Computed values

YCuSi(11-20) [P6_3/mmc] (10.2 Å thick film) was studied in HSE06 (remark: doubtful: it includes the strain energy of another functional's geometry), where its E_surf equals 1.65 J/m2.
Within HSE03, TaGa2Al(1 0 0) [I4/mmm] (7.6 Å thick film) is found to have a work function of 4.33 eV.
UBi2O6 [P-3m1] was studied in HSE06, where its calculated direct gap E_g,dir equals 3.256 eV.
Within HSE12s, WRu5(10-10) [P-62m] (16.3 Å thick film) is found to have a calculated electronic band gap of 0.00 eV.
Within PBEsol, InGaAl4N2P4 [Cm] (remark: doubtful) is found to have a static relative permittivity of 12.7.
Within HSE06, Sr5AgZn4(1 1 0) [P4/mmm] (5.4 Å thick film) is found to have a work function of 2.57 eV.
Ru7Co3 [P-6m2] was studied in MACE-MPA-0 (machine-learned potential), where its arithmetic mean of the Voigt and Reuss shear moduli equals 166.2 GPa, its aggregate Young's modulus Y (VRH) equals 416.1 GPa, its single-crystal elastic constant C11 equals 542.2 GPa, its single-crystal elastic constant C12 equals 168.3 GPa, its single-crystal elastic constant C13 equals 149.6 GPa and its single-crystal elastic constant C33 equals 500.4 GPa.
Within HSE06, an In_Cu (q = 0) center in AuCuIn2Sn4 [P3m1] (32-atom host supercell, chemical potentials taken from the elemental phases) (remark: doubtful: it includes the strain energy of another functional's geometry) is found to have an energy of formation of 0.52 eV.
Ag5Te2Se [C2/c] was studied in r²SCAN+D3(BJ)-ATM, where its calculated electronic band gap equals 0.00 eV.
Mg2Hf2Pt3 [R-3m] was studied in r2SCAN, where its heat of formation equals -0.96 eV per atom.
Within PET-MAD-S 1.6+D3(BJ) (machine-learned potential), K2PbSnAs2 [P3m1] is found to have a lowest ω_opt(Γ) (< 0 if imaginary) of 41.13 cm⁻¹.
Co4NiIn5 [P4/mmm] was studied in PBEsol, where its lowest ω_opt(Γ) (< 0 if imaginary) equals 60.68 cm⁻¹.